DFT results

clean W(110) surface, reaction [C2H5S]* + MoCl5 → Cl* + [C2H5S]MoCl4 at a full inhibitor layer of ethanethiol (bound by EtSH → C2H5S* + ½ H2; 6.1 per nm²), supercell area 1.48 nm², p$_{gas}$ = 10 Pa by transition-state theory on optB88-vdW//r2SCAN+rVV10 (remark: not checked against measurements; each molecule is taken to wait as the bound ion; with estimated vibrations) => log10 of the backward rate constant (s⁻¹) at 400 °C 11.8, base-10 logarithm of the reactive sticking coefficient, 400 °C -12.1
bare Ru(0001), reaction [C6H13S]* + RuO4 → [C6H13S]ORuO3* at a full inhibitor layer of hexanethiol (bound by HexSH → C6H13S* + ½ H2; 5.7 per nm²), 1.57 nm² cell, gas at 10 Pa by transition-state theory on r2SCAN+rVV10 (remark: not checked against measurements; each molecule is taken to wait as the bound ion; from a constrained structure, not a true saddle; the top may be a constrained point on the way into the layer; with estimated vibrations) => log10 of the backward rate constant (s⁻¹) at 250 °C -2.3, base-10 logarithm of the reactive sticking coefficient, 250 °C -0.4
bare TiN(100) surface, reaction MoF6 → MoF6* (between the inhibitors) at a full inhibitor layer of butanethiol (bound by BuSH → C4H9S* + ½ H2; 5.6 per nm²), less one molecule per cell,, supercell area 1.78 nm², p$_{gas}$ = 10 Pa by transition-state theory on optB88-vdW//r2SCAN+rVV10 (remark: not checked against measurements; from a constrained structure, not a true saddle; the inhibitors move aside, over an unknown barrier; the reference layer relaxed to a lower form; the top may be a constrained point on the way into the layer; with estimated vibrations) => log10 of the backward rate constant (s⁻¹) at 400 °C -1.4, base-10 logarithm of the reactive sticking coefficient, 400 °C 0.0